DFT results

compound	symmetry	case	theory	remark	specific surface energy [J/m²]
FeB-type MnB	-	(211) facet	r²SCAN	-	2.68
CaSiN$_{2}$	I$\bar{4}$2d, tetragonal	(101) facet	r²SCAN	-	1.72
ZnAu$_{2}$O$_{4}$	Fddd, orthorhombic	(131) facet	r²SCAN	-	0.93
Zr3Ni	Pnma	(001) surface, no spin	r²SCAN	-	1.86
TiCoGa$_{5}$	P4/mmm, tetragonal	(102) facet, spin polarization neglected	r2SCAN+rVV10	-	1.40
NaLaTe$_{2}$	R$\bar{3}$m, rhombohedral	(0001) facet	r2SCAN+rVV10	may be polar	0.89
BaIr$_{2}$P$_{2}$	C2/c, monoclinic	(10$\bar{1}$) facet	r²SCAN	-	0.84
Zr$_{5}$AgIn$_{2}$	Cmmm, orthorhombic	(110) facet	r²SCAN	-	1.54